First-principles data

When a surface Al atom (bonded to 6 O; 1.3 Å below the surface's top heavy atom; one of 7 alike) of clean (0001) face of Al2O3 in the alpha phase is calculated with r2SCAN ΔSCF on r2SCAN+rVV10 geometries, the core-level Al 2p3/2 binding-energy shift (relative to the substrate's own line) is -0.04 eV, the initial-state part of the Al 2p3/2 shift (relative to the substrate's own line) is -0.21 eV and the final-state (screening) part of the Al 2p3/2 shift (relative to the substrate's own line) is 0.17 eV.
We ran RPBE ΔSCF on r2SCAN+rVV10 geometries on a surface Al atom (bonded to 6 Ni and 4 Al, and to O of the adsorbate; level with the adsorbate-free surface's top heavy atom) beside intact adsorbed hexafluoroacetylacetone (enol) on pristine NiAl (110) facet (at a coverage of 1.08/nm²) (remark: its lab check passed, but had no case like this) and found that its core-level Al 2p3/2 binding-energy shift (relative to the substrate's own line) is 0.41 eV.
We ran PBEsol ΔSCF on r2SCAN+rVV10 geometries on a surface Al atom (bonded to 6 Ru and 3 Al, and to N of the adsorbate; 0.1 Å above the adsorbate-free surface's top heavy atom) beside reacted Sn(NMe2)4 (split into C6H18N3Sn (on Al and Ru) and C2H6N (on Al and Ru)) on pristine RuAl (110) facet (at a coverage of 1.00/nm²) (remark: its lab check passed, but had no case like this; other products may be lower) and found that its core-level Al 2p3/2 binding-energy shift (relative to the substrate's own line) is 0.43 eV.
We ran r2SCAN ΔSCF on r2SCAN+rVV10 geometries on an Al atom (bonded to 3 Cl, and to O of the surface) of intact adsorbed AlCl3 on α-cristobalite SiO2(101) with 4.9 single silanols per nm² (coverage 0.61 per nm²) (remark: not checked against measurements) and found that its core-level Al 2p3/2 binding-energy shift (relative to Al bonded to 3 Cl in gaseous AlCl3) is -1.58 eV, its initial-state part of the Al 2p3/2 shift (relative to Al bonded to 3 Cl in gaseous AlCl3) is -0.87 eV and its final-state (screening) part of the Al 2p3/2 shift (relative to Al bonded to 3 Cl in gaseous AlCl3) is -0.71 eV.
We ran PBEsol ΔSCF on r2SCAN+rVV10 geometries on a surface Al atom (bonded to 3 N, and to C of the adsorbate; 0.2 Å above the adsorbate-free surface's top heavy atom) beside reacted SiMe3(NMe2) (split into C4H12NSi (on Al and N) and CH3 (on Al)) on pristine AlN (10-10) facet (at a coverage of 1.08/nm²) (remark: its lab check passed, but had no case like this; other products may be lower) and found that its core-level Al 2p3/2 binding-energy shift (relative to the substrate's own line) is 0.41 eV.